With r2SCAN+rVV10, we obtain for the reaction [C6H6N]* + Ru(tmm)(CO)3 → [C6H6N]Ru(tmm)(CO)2* + CO (Ru(tmm)(CO)3 = tricarbonyl(trimethylenemethane)ruthenium) at a full inhibitor layer of aniline (bound by aniline → C6H6N* + H*; 1.7 per nm²), less one molecule per cell, on HfO2 (amorphous, bare surface) (1.19 nm² surface unit cell) (remark: not checked against measurements; one patch of a glass that a learned potential made; the reference layer relaxed to a lower form) a ΔE, separated reactants → adsorbed products of -0.16 eV and a ΔE_rxn (separated reactants → separated products) of 0.07 eV.
Calculations on the reaction [C7H6O]* + Ru(tmm)(CO)3 → [C7H6O]Ru(tmm)(CO)2* + CO (Ru(tmm)(CO)3 = tricarbonyl(trimethylenemethane)ruthenium) at a full inhibitor layer of benzaldehyde (bound by benzaldehyde → benzaldehyde*; 2.2 per nm²), less one molecule per cell, on clean TiN (100) facet (1.78 nm² surface unit cell) with rev-vdW-DF2//r2SCAN+rVV10 (remark: not checked against measurements) yield a ΔE, separated reactants → adsorbed products of 0.51 eV.